With transition-state theory on HSE06-D3(BJ)//r²SCAN+rVV10, we obtain for the reaction HfCp2Me2 → Hf(C5H5)2Me* + Me* (opening one of the surface's Si-Si bonds; HfCp2Me2 = bis(cyclopentadienyl)dimethylhafnium) on Si(100)-(2×1), with one H on each dimer atom (1.18 nm² cell, gas at 10 Pa) (remark: r2SCAN+rVV10 missed its lab check on sticking probabilities; a lower path may exist; with estimated vibrations) a common logarithm of the forward reaction rate coefficient (per second, from the adsorbed state) at 250 °C of -8.7.
Calculations on the aqueous species Fe(C2H2N3)(H2O)5⁺ (octahedral, quintet, ligand bound by 1 ring N; ligand, in any protonation state: 1,2,4-triazole) with B3LYP-D4/C-PCM with no outer waters yield a d(O–H) of the most positively charged hydrogen of 0.971 Å, a vibrational ZPE of 447.4 kJ mol⁻¹ and a number of atoms coordinated to Fe of 6.
Calculations on the reaction [CH3O3S]* + Ru(EtCp)2 → EtCp* + [CH3O3S]Ru(EtCp)* (Ru(EtCp)2 = bis(ethylcyclopentadienyl)ruthenium) at a full inhibitor layer of methanesulfonic acid (bound by MeSO3H → CH3SO3* + ½ H2; 5.7 per nm²) on bare Ru(0001) (1.57 nm² cell) with rev-vdW-DF2//r²SCAN+rVV10 (remark: not checked against measurements; a surface atom is drawn up, over an unknown barrier; an inhibitor lifts off the surface, over an unknown barrier; from a constrained structure, not a true saddle; includes a rearrangement of the surface; its electronic state is in doubt) yield a ΔE‡ relative to the separated reactants of 6.93 eV and an activation barrier relative to the adsorbed state of 7.61 eV.
With PBE0-D3(BJ), we obtain for gaseous CI4 a C-I bond distance, center to ligand of 2.149 Å, an IAO partial charge of the central C atom of -0.52 e and a QTAIM atomic charge q(C) at the central atom of -0.63 e.
With ωB97M-V/SMD//B3LYP-D4, we obtain for the aqueous cleavage of the Ta-O bond of TaO(OH)2-OTaO(OH)2 (a cluster model of Ta2O5) by HF (3 further explicit waters, etchant at 1 mol/L, a path on which the metal first binds the new group) (remark: this method missed its lab check; includes the metal's uptake of water; the metal may hold too few waters; forms with a further bridge, which can be much lower, were left out) a ΔE_elec of the product complex vs. separated reactants of -148.5 kJ mol⁻¹.
With PBEsol, we obtain for an isolated Al adatom on Al(111) with in-surface Co at a concentration of 1/4 ML (remark: the same calculation in r2SCAN+rVV10 missed its lab check on metal adatoms; the adatom is partly embedded, or the surface buckles under it; the clean slab's structure differs between functionals; the added element's arrangement is assumed) an adatom adsorption energy E_ads (gas-phase atom as zero, negative if bound) of -4.555 eV.
Calculations on RhH(PF3)4/AlCl3/H2 thermal ALD of RhAl (dosed in that order) on Al/Rh-terminated RhAl(110) (doses: 10 Pa for 2 s then 100 Pa for 10 s then 100 Pa for 10 s, with 5 s purges) with a mean-field microkinetic model on optB88-vdW//rev-vdW-DF2 (worse than guessing on published processes) (remark: this model missed its lab check; growth from the precursor alone may be false; no growth of RhAl, with solid Rh2P favoured; that may be false, as this functional puts deposition too far uphill) yield a net GPC (Al, 100 °C) of 0.00 atoms/nm², a net GPC (Rh, 100 °C) of 0.00 atoms/nm², a net GPC (Al, 200 °C) of 0.00 atoms/nm² and a net GPC (Rh, 200 °C) of 0.00 atoms/nm².
With r²SCAN molecular dynamics, we obtain for a primary knock-on oxygen atom in MgO [Fm-3m] (one 27.1 eV recoil event along [-0.73 -0.14 -1] in a 184-atom cell at 0 K, 6-fold coordinated by Mg, launched 37° from the vector to a bonded neighbour, initial line of flight passing 0.6 Å from the O atom 2.9 Å ahead) a PKA kinetic energy at t = 2.49 fs of 25.73 eV, a PKA kinetic energy at t = 3.74 fs of 23.80 eV, a PKA kinetic energy at t = 5.66 fs of 19.26 eV, a PKA kinetic energy at t = 8.45 fs of 13.10 eV, a PKA kinetic energy at t = 12.72 fs of 9.28 eV and a PKA kinetic energy at t = 19.03 fs of 4.51 eV.
Calculations on polar orthorhombic (Pca21) Hf0.5Zr0.5O2 with Ge on 3.12% of the cation sites and uncompensated vacancies on 1.56% of the O sites (stress-free, one quasi-random Zr16Hf15GeO63 cell, uniform polarization reversal with the polar and spacer layers swapping roles) with PBEsol (remark: the same calculation in r2SCAN+rVV10 missed its lab check; another path to the same state is lower; real films switch at far lower fields) yield a forward intrinsic coercive field (maximum-slope estimate from the switching path) of 15.4 MV/cm and an ideal coercive field from the steepest point of the switching energy profile, backward of 14.5 MV/cm.
Calculations on the reaction Ta(NtBu)(NMe2)3 → Ta(NtBu)(NMe2)2* + NMe2* (Ta(NtBu)(NMe2)3 = (tert-butylimido)tris(dimethylamido)tantalum) on bare (110) face of tungsten (cell footprint 1.13 nm²) with optB88-vdW//r²SCAN+rVV10 (remark: r2SCAN+rVV10 missed its lab check on barriers) yield an activation barrier relative to the adsorbed state of 0.29 eV and a ΔE‡ relative to the separated reactants of -3.71 eV.
Calculations on the gas-phase reaction SiH3I → SiH3 + I with a collision-limit estimate on PBE0-D3(BJ) with Lindemann falloff (remark: not checked against measurements) yield an upper-limit log10 k (k in s⁻¹) at 300 °C with 100 Pa of N2 as bath gas of -13.9.
With rev-vdW-DF2, we obtain for an ordered monolayer of the silanetriol C12H25F3O3Si (O-H* + R-Si(OH)3 → O-Si(OH)2R* + H2O, R = 12,12,12-trifluorododecyl) on α-cristobalite SiO2(101) (4.9 single silanols/nm²) (4.9 molecules/nm², 2 per cell) (remark: this kind of calculation missed its lab check; such tilts were far too large; the silanes aren't cross-linked) an average cant angle of the tails, measured from the surface normal of 29.5 deg.